DFT results

| Crystal | Case | Theory | Remark | Result |
|---|---|---|---|---|
| gas-phase silylation Ru(EtCp)2 + SiH4 → Ru(EtCp)(SiH3) + EtCpH | EtCpH: 1-ethylcyclopentadiene | PW6B95-D3(BJ)//ωB97X-D3(BJ) | not checked against measurements | singlet TS enthalpy at 298 K with respect to the isolated reactants (step 2 of 2) 151.9 kJ mol⁻¹ |
| gas-phase silylation Rh(C2H4)2Cp + SiH4 → Rh(C2H4)2(SiH3) + CpH | - | ωB97M-V//ωB97X-D3(BJ) | not checked against measurements; a lower saddle may exist | singlet TS enthalpy at 298 K with respect to the isolated reactants (step 1 of 2) 137.3 kJ mol⁻¹ |
| the gas-phase ligand exchange Ir(acac)(CO)2 + Zn(C2H5)2 → Ir(C2H5)(CO)2 + Zn(C2H5)(acac) | acac: acetylacetonate | ωB97M-V//ωB97X-D3(BJ) | not checked against measurements; DFT didn't confirm the whole path; part of the path wasn't followed, so the barrier may be higher | enthalpy of the singlet transition state relative to the separated reactants at 298 K 19.7 kJ mol⁻¹ |
| gas-phase reaction NH3 + Si(OH)3(Si(OH)3) → SiH(OH)3 + Si(OH)3(NH2) | second reactant: a molecular model of an oxygen vacancy, which is an Si-Si bond; surface modeled: silica | PBE0-D3(BJ)//ωB97X-D3(BJ) | not checked against measurements; another of the model's groups binds in the highest saddle, which may lie too low; one step's saddle wasn't found in DFT | singlet TS enthalpy at 298 K with respect to the isolated reactants (step 1 of 2) 75.1 kJ mol⁻¹ |
| exchange reaction IrF6(g) + SiCl4(g) → IrClF5(g) + SiCl3F(g) | - | PW6B95-D3(BJ)//ωB97X-D3(BJ) | not checked against measurements; strong spin-orbit coupling is left out | transition-state enthalpy at 298 K (relative to the separated reactants, quartet path, step 1 of 2) 87.5 kJ/mol |
| gas-phase silyl group transfer between RhCl(CO)2 and SiH2Cl2 producing Rh(SiHCl2)(CO)2 and HCl | - | PBE0-D3(BJ)//ωB97X-D3(BJ) | not checked against measurements; a lower saddle may exist | singlet TS enthalpy at 298 K with respect to the isolated reactants (step 2 of 2) -8.2 kJ mol⁻¹ |
| gas-phase ligand exchange SiHCl3 + Al(N(CH3)2)3 → SiCl3N(CH3)2 + AlH(N(CH3)2)2 | - | ωB97M-V//ωB97X-D3(BJ) | not checked against measurements; part of the path wasn't followed, so the barrier may be higher; a far lower saddle may exist | enthalpy of the singlet transition state relative to the separated reactants at 298 K 9.1 kJ mol⁻¹ |
| exchange reaction CuCl(g) + Al(C2H5)3(g) → Cu(C2H5)(g) + Al(C2H5)2Cl(g) | - | ωB97M-V//ωB97X-D3(BJ) | not checked against measurements | singlet TS enthalpy at 298 K with respect to the isolated reactants (step 2 of 2) -129.7 kJ mol⁻¹ |
| gas-phase silyl group transfer between Rh(CH2CHCH2)(CO)2 and Si2H6 producing Rh(SiH3)(CO)2 and SiH3CH2CHCH2 | - | r2SCAN-D4//ωB97X-D3(BJ) | not checked against measurements | singlet TS enthalpy at 298 K with respect to the isolated reactants (step 1 of 2) 25.9 kJ mol⁻¹ |
| gas-phase ligand exchange NiCp2 + AlH3 → NiHCp + AlH2Cp | - | ωB97M-V//ωB97X-D3(BJ) | not checked against measurements | TS enthalpy at 298 K vs. separated reactants (triplet path, step 1 of 2) 0.7 kJ mol⁻¹ |
| the gas-phase ligand exchange RhCl(CO)2 + SiH2Cl2 → RhH(CO)2 + SiHCl3 | - | PBE0-D3(BJ)//ωB97X-D3(BJ) | not checked against measurements | singlet TS enthalpy at 298 K with respect to the isolated reactants (step 2 of 2) -55.3 kJ mol⁻¹ |
| the gas-phase addition MoO2F2 + HCHO → Mo(HCOO)(OH)F2 | - | PBE0-D3(BJ)//ωB97X-D3(BJ) | not checked against measurements | TS enthalpy at 298 K vs. separated reactants (triplet path, step 1 of 2) 250.5 kJ mol⁻¹ |
| gas-phase ligand exchange Ti(N(CH3)2)3Cp + AlH3 → TiH(N(CH3)2)2Cp + AlH2(N(CH3)2) | - | ωB97M-V//ωB97X-D3(BJ) | not checked against measurements; the saddle lies below the separated products; part of the path wasn't followed, so the barrier may be higher | enthalpy of the singlet transition state relative to the separated reactants at 298 K -98.9 kJ mol⁻¹ |
| exchange reaction Rh(CH2CHCH2)(CO)2(g) + SiH2Cl2(g) → RhCl(CO)2(g) + SiH2ClCH2CHCH2(g) | - | PBE0-D3(BJ)//ωB97X-D3(BJ) | not checked against measurements | singlet TS enthalpy at 298 K with respect to the isolated reactants (step 1 of 2) 81.3 kJ mol⁻¹ |
| exchange reaction BBr3(g) + AlH3(g) → BHBr2(g) + AlH2Br(g) | - | PBE0-D3(BJ)//ωB97X-D3(BJ) | not checked against measurements | singlet TS enthalpy at 298 K with respect to the isolated reactants (step 2 of 2) -115.9 kJ mol⁻¹ |
| the gas-phase reaction SiCl(CH3)3 + Si(NH2)(OSiH3)3 → Si(CH3)3(NHSi(OSiH3)3) + HCl | second reactant: a molecular model of an amino group on oxide; surface modeled: silicon oxynitride | PBE0-D3(BJ)//ωB97X-D3(BJ) | not checked against measurements | singlet TS enthalpy at 298 K with respect to the isolated reactants (step 2 of 2) -0.8 kJ mol⁻¹ |
| gas-phase protolysis CoCp2 + HI → CoCpI + CpH | - | PW6B95-D3(BJ)//ωB97X-D3(BJ) | the same calculation in ωB97M-V missed its lab check on activation energies | transition-state enthalpy at 298 K (relative to the separated reactants, doublet path, step 2 of 2) 58.6 kJ/mol |
| gas-phase silyl group transfer between PtCl2(CO)2 and SiH4 producing Pt(SiH3)Cl(CO)2 and HCl | - | r2SCAN-D4//ωB97X-D3(BJ) | not checked against measurements | singlet TS enthalpy at 298 K with respect to the isolated reactants (step 1 of 2) 98.5 kJ mol⁻¹ |
| gas-phase H2 activation by Ru(C6H6) through oxidative addition to yield RuH2(C6H6) | - | ωB97M-V//ωB97X-D3(BJ) (ωB97X-V for some structures) | this method missed its lab check on activation energies; DFT didn't confirm the whole path | TS enthalpy at 298 K vs. separated reactants (triplet path, step 2 of 2) -53.4 kJ mol⁻¹ |
| the gas-phase silylation RhCl(PF3)2 + Si2H6 → Rh(SiH3)(PF3)2 + SiH3Cl | - | r2SCAN-D4//ωB97X-D3(BJ) | not checked against measurements; a far lower saddle may exist | singlet TS enthalpy at 298 K with respect to the isolated reactants (step 1 of 2) -93.1 kJ mol⁻¹ |
| gas-phase oxidative addition Ir(EtCp) + CH4 → IrH(EtCp)(CH3) | - | r2SCAN-D4//ωB97X-D3(BJ) | the same calculation in ωB97M-V missed its lab check on activation energies; strong spin-orbit coupling is left out | singlet TS enthalpy at 298 K with respect to the isolated reactants (step 2 of 2) -55.3 kJ mol⁻¹ |
| gas-phase H2 activation by RuH2(PF3)3 through oxidative addition to yield RuH4(PF3)3 | - | r2SCAN-D4//ωB97X-D3(BJ) | the same calculation in ωB97M-V missed its lab check on activation energies | singlet TS enthalpy at 298 K with respect to the isolated reactants (step 2 of 2) -70.8 kJ mol⁻¹ |
| the gas-phase ligand exchange Ir(acac)(CO)2 + AlCl3 → IrCl(CO)2 + Al(acac)Cl2 | acac: acetylacetonate | r2SCAN-D4//ωB97X-D3(BJ) | not checked against measurements | singlet TS enthalpy at 298 K with respect to the isolated reactants (step 1 of 2) -80.0 kJ mol⁻¹ |
| the gas-phase oxidative addition Pt(CH3)2 + SiH2Cl2 → Pt(SiH2Cl)(CH3)2Cl | - | ωB97M-V//ωB97X-D3(BJ) | this method missed its lab check on activation energies | singlet TS enthalpy at 298 K with respect to the isolated reactants (step 2 of 2) -51.4 kJ mol⁻¹ |
| the gas-phase silylation Rh(acac)(cod) + Si2H6 → Rh(SiH3)(cod) + SiH3OC(CH3)(CHC(CH3)(O)) | acac: acetylacetonate, cod: 1,5-cyclooctadiene | ωB97M-V//ωB97X-D3(BJ) | not checked against measurements; a far lower saddle may exist | singlet TS enthalpy at 298 K with respect to the isolated reactants (step 2 of 2) 28.1 kJ mol⁻¹ |
| exchange reaction CrO2Cl2(g) + BH3(g) → CrH(O)2Cl(g) + BH2Cl(g) | - | PW6B95-D3(BJ)//ωB97X-D3(BJ) | not checked against measurements | singlet TS enthalpy at 298 K with respect to the isolated reactants (step 2 of 2) -40.3 kJ mol⁻¹ |
| gas-phase reaction HfCpCl3 + Si(NH2)4 → Hf(NH2)Cl3 + Si(NH2)3(cyclo[CHCHCHCHCH]) | second reactant: a molecular model of an amino group; surface modeled: silicon nitride | ωB97M-V//ωB97X-D3(BJ) | not checked against measurements; another of the model's groups binds in the highest saddle, which may lie too low | singlet TS enthalpy at 298 K with respect to the isolated reactants (step 1 of 2) 84.4 kJ mol⁻¹ |
| gas-phase ligand exchange Pt(acac)2 + SiH2Cl2 → Pt(acac)Cl + SiH2ClOC(CH3)(CHC(CH3)(O)) | acac: acetylacetonate | r2SCAN-D4//ωB97X-D3(BJ) | not checked against measurements | singlet TS enthalpy at 298 K with respect to the isolated reactants (step 1 of 2) 113.7 kJ mol⁻¹ |
| gas-phase silyl group transfer between RhCl3 and SiH4 producing Rh(SiH3)Cl2 and HCl | - | CCSD(T)//ωB97X-D3(BJ) | not checked against measurements; DFT didn't confirm the whole path; a ground state's spin is unsure; part of the path wasn't followed, so the barrier may be higher; its basis overbinds saddles with such heavy atoms, so the barrier is probably too low | transition-state enthalpy at 298 K (relative to the separated reactants, triplet path) -50.3 kJ/mol |
| gas-phase reaction Zr(N(CH3)2)4 + cyclo[OSiH2OSiH2] → Zr(OSiH2OSiH2N(CH3)2)(N(CH3)2)3 | second reactant: a molecular model of a siloxane ring of two Si; surface modeled: silica | r2SCAN-D4//ωB97X-D3(BJ) | not checked against measurements | singlet TS enthalpy at 298 K with respect to the isolated reactants (step 2 of 2) -119.6 kJ mol⁻¹ |
| gas-phase H2 activation by MoCl4 through oxidative addition to yield MoH2Cl4 | - | PBE0-D3(BJ)//ωB97X-D3(BJ) | the same calculation in ωB97M-V missed its lab check on activation energies; part of the path wasn't followed, so the barrier may be higher | enthalpy of the singlet transition state relative to the separated reactants at 298 K 193.2 kJ mol⁻¹ |
| gas-phase silylation Rh(hfac)(CO)2 + Si2H6 → Rh(SiH3)(CO)2 + SiH3OC(CF3)(CHC(CF3)(O)) | hfac: hexafluoroacetylacetonate | PBE0-D3(BJ)//ωB97X-D3(BJ) | not checked against measurements | singlet TS enthalpy at 298 K with respect to the isolated reactants (step 2 of 2) 91.8 kJ mol⁻¹ |